aq. H₂O₂ oxidation of In(OH)₂(H₂O)-PH₂ (In-P bond, InP cluster model), 2 further explicit waters, etchant at 1 mol/L, multistep oxidation | ωB97M-V/SMD//B3LYP-D4 (remark: this method missed its lab check; probably too high, as this functional overestimates saddles with a long O-O bond; includes the metal's uptake of water; the metal may hold too few waters) | Gibbs energy of the first transition state relative to the separated reactants (P-O forms, O-O breaks and H transfer, 25 °C): 112.3 kJ/mol
aqueous-phase reaction of OH⁻ with SiH₂(SiH₃)-SiH₃ (Si cluster model) that breaks the Si-Si bond, 1 further explicit water, etchant at 1 mol/L, associative path | DLPNO-CCSD(T)/CBS//B3LYP-D4 plus ωB97M-V/SMD solvation (remark: this method missed its lab check; the vibrations don't confirm a saddle; with so few waters the separated reactants lie too high, so the etchant seems too reactive) | ΔG‡(TS1) vs. separated reactants (Si–O formation, 25 °C): 38.5 kJ/mol
the aqueous cleavage of the Zr-N bond of Zr(OH)3-NHZr(OH)3 (a cluster model of the oxidised surface of a nitride of Zr) by H2O2 (keeping its O-O bond), 3 further explicit waters, etchant at 1 mol/L, a path on which the metal first binds the new group | LC-ωPBE-D3(BJ)/SMD//B3LYP-D4 (remark: this method missed its lab check; includes the metal's uptake of water; the metal may hold too few waters; forms with a further bridge, which can be much lower, were left out) | ΔG‡(TS1) vs. separated reactants (Zr–O formation, 25 °C): -122.5 kJ/mol | G(TS2) − G(separated reactants) for H transfer at 25 °C: -126.1 kJ/mol
aqueous cleavage of the Si-O bond of Si(CH3)(OH)2-OSiH3 (a cluster model of a low-k organosilicate) by H2O2 (keeping its O-O bond), 3 further explicit waters, etchant at 1 mol/L, associative path | r²SCAN-D4/SMD//B3LYP-D4 (remark: this method missed its lab check; in ωB97M-V/SMD it lies below a neighboring minimum, so is no barrier from that side) | Gibbs activation energy ΔG‡ of TS1 measured from the separate reactants (2 H transfers with formation of the Si-O bond, 25 °C): 76.5 kJ/mol | G(TS2) − G(separated reactants) for H transfer at 25 °C: 83.2 kJ/mol